| crystal | system | functional | remark | log10 of the site-normalised net rate (s⁻¹) at 150 °C, parallel reactions not considered | log10 of the site-normalised net rate (s⁻¹) at 250 °C, parallel reactions not considered | log10 of the site-normalised net rate (s⁻¹) at 350 °C, parallel reactions not considered |
|---|---|---|---|---|---|---|
| hydroxylated m-HfO2(-111) (2.3 terminal OH/nm², 2.3 bridging OH/nm²) | reaction O-H* + HfCl4 → O-HfCl3* + HCl at a full inhibitor layer of (dimethylamino)trimethylsilane (bound by SiMe3(NMe2) + H* → SiC3H9* + C2H7N; 3.1 per nm²), less one molecule per cell,, supercell area 1.31 nm², p_gas = 10 Pa | transition-state theory on ωB97M-V//r2SCAN+rVV10 | not checked against measurements; from a constrained structure, not a true saddle; the reference layer relaxed to a lower form; with estimated vibrations | -5.0 | -1.4 | 1.0 |